First-principles data

Within r²SCAN+rVV10, Be2C2Mn [P-3m1] is found to have a site magnetic moment (max.) of 2.47 μB, a μ0M of 0.00 T, a magnitude of the spin polarization at the Fermi level of 0.0 % and an energy gain of the FM state over the most stable alternative spin configuration of -30 meV per magnetic atom.
CsMgP [P4/nmm] (gap: HSE06, wavelength: 589, thickness: 500) was studied in r²SCAN+rVV10 with independent particles and HSE06's gap, where absorption reaches 1 per μm (remark: by direct transitions alone, 0.25 eV above the indirect gap), where its photon energy at which the absorption coefficient reaches 1 μm⁻¹ equals 2.22 eV.
PdSb2Ti6 [P-62m] was studied in r²SCAN, where its average volume per atom equals 18.0 Å³ per atom.
Within PBE, Mo2SSi [Imm2] (treated as non-magnetic) is found to have an average volume per atom of 14.8 Å³ per atom.
In experiments on NiP2 (phase not stated), the density is 4.7 g/cm³ (synthesised at 65 kbar). Within r²SCAN, NiP2 [P21/c] is found to have a crystallographic density Dx of 4.77 g/cm3, an energy above the lowest-energy combination of other phases of 118 meV atom⁻¹, a cohesive energy per atom of 4.13 eV per atom and a total density of states (TDOS) at EF of 0.08 per eV per atom.
Within r²SCAN+rVV10, InKS6Tl8 [I4/m] is found to have a heat of formation of -0.57 eV per atom.
Within HSE06, BrGaTe [Pnnm] is found to have a calculated band gap Eg of 2.92 eV.
F6KMnW [R3] was studied in PBE, where its net magnetisation μ0M calculated with the PBE functional equals 0.16 T.